{"formula": "Cu₃Au (111) deposited on ZrO₂ (100) (polar orthorhombic hafnia type)", "xc": "r2SCAN+rVV10", "remark": "this method failed a lab check: a work of adhesion's change between two substrates", "work of separation [J/m²]": 0.74, "work of adhesion (at most twice the metal's surface energy) [J/m²]": 0.74, "contact angle [degrees]": 123}
{"formula": "CoAl (110)/Li₂ZrF₆ (101̄0) junction", "xc": "r2SCAN+rVV10", "remark": "this method failed a lab check: work of separation", "work of separation [J/m²]": 0.30}
{"formula": "CoAl (110)/Ga₂AsP (100) [zincblende (110)] junction", "xc": "r2SCAN+rVV10", "remark": "this method failed a lab check: work of separation", "work of separation [J/m²]": 2.16}
{"formula": "Ba₂Nb₅O₉ (001)/DyH₂ (111) junction", "xc": "r2SCAN+rVV10", "work of separation [J/m²]": 1.35, "shortest distance across [Å]": 1.94, "contact potential [eV]": 0.09}
{"formula": "R-3 ZnTiO3(10-14) on R-3m LaSb5O12(10-14)", "xc": "r2SCAN+rVV10", "work of separation [J/m²]": 0.97, "shortest distance across [Å]": 1.99, "interface dipole [eV]": -0.29}
{"formula": "SrIn₂P₂ (0001)/Cu₂CdSiTe₄ (110) junction", "xc": "r2SCAN+rVV10", "work of separation [J/m²]": 1.00, "shortest distance across [Å]": 2.61, "interface dipole [eV]": -0.62}
{"formula": "I4/mmm TiAl3(112) on P4/mmm TiAl(101)", "xc": "r2SCAN+rVV10", "work of separation [J/m²]": 3.77, "shortest distance across [Å]": 2.72, "contact potential [eV]": -0.18}
{"formula": "Ca₃V₂O₈ (100)/FeSe₂ (001) junction", "xc": "r2SCAN+rVV10", "work of separation [J/m²]": 1.23, "shortest distance across [Å]": 1.91, "interface dipole [eV]": -1.17}